First-principles data

| compound | space group | functional | remark | result | measured |
|---|---|---|---|---|---|
| GeIBr | P-3m1 | HSE06+D3 | - | calculated E_g^dir 2.82 eV; calculated band gap with SOC 2.68 eV; mass density 4.93 g cm⁻³; decomposition energy ΔE_d (compound minus competing phases) 11 meV atom⁻¹ | - |
| HgBeSe2 | I-42d | DFT-HSE06 | - | calculated E_g^dir 1.86 eV; calculated band gap with SOC 1.76 eV | - |
| MgCd2Se3 | Cmc2_1 | DFT-HSE06 | - | calculated E_g^dir 2.28 eV | - |
| strontium orthoborate (Sr3(BO3)2) | Pnnm | DFT-HSE06 | - | calculated E_g^dir 5.30 eV; calculated band gap with SOC 5.30 eV | - |
| DyO(NO3) | Pcca | r2SCANh | 4f levels left out | calculated E_g^dir 4.40 eV; calculated band gap with SOC 4.36 eV | - |
| Cu2ZnSiTe4 | Pmn2_1 | HSE06+D3 | - | calculated E_g^dir 1.38 eV; mass density 5.95 g cm⁻³; decomposition energy ΔE_d (compound minus competing phases) -6 meV atom⁻¹ | Cu2ZnSiTe4 (stannite, I-42m): band gap = 1.47 eV (300 K, direct); Cu2ZnSiTe4 (tetragonal): density = 5.795 g/cm³ (from X-ray cell) |
| In2SnO5 | Cmcm | r2SCANh | - | calculated E_g^dir 2.95 eV; mass density 6.35 g cm⁻³; decomposition energy ΔE_d (compound minus competing phases) 58 meV atom⁻¹ | - |
| Zn2MoO4(SeO3) | P2_1 | DFT-HSE06 | - | calculated E_g^dir 5.38 eV; mass density 4.37 g cm⁻³; decomposition energy ΔE_d (compound minus competing phases) -3 meV atom⁻¹ | density = 4.545 g/cm³ (monoclinic, X-ray density) |